Computed values

Formula & System & Functional & Remark & E_VBM − E_VBM(wurtzite), aligned at the anions [eV] & ΔCBM vs. wurtzite, anion alignment [eV] \\
\hline
zinc blende Zn0.67Mg0.33O doped with 16.7% Sr on the cation sites & stress-free, one quasi-random Zn24Mg16Sr8O48 cell & HSE06 on r2SCAN+rVV10 geometries & not checked against measurements & 0.02 & -0.04 \\